| Formula | Symmetry | Case | Method | Remark | Formation energy per atom [eV/atom] | lab value |
|---|---|---|---|---|---|---|
| YAu2Sn2 | P4/nmm | - | DFT-PBEsol | - | -0.50 | - |
| alpha-B2O3 | P3_121 | relaxed from P31 | DFT (LDA) | doubtful: it includes the strain energy of another functional's geometry | -2.74 | formation enthalpy = -1272 kJ/mol (hexagonal) |
| NiSnN2 | I-42d | - | RPA@r2SCAN | - | 0.43 | - |
| Mg4ZrAg5 | P4/mmm | - | DFT-HSE06 | doubtful: it includes the strain energy of another functional's geometry | -0.17 | - |
| Mg2GePbP4 | I-4 | - | DFT-PBEsol | - | -0.19 | - |
| rhombohedral BaBiO3 | R-3 | - | DFT-PBEsol | - | -1.89 | - |
| In6P3AsSb2 | P3m1 | - | MS2 | doubtful: it includes the strain energy of another functional's geometry | -0.15 | - |
| CaCu2Al | P6_3/mmc | - | PET-OMAD-S (machine-learned potential) | - | -0.24 | - |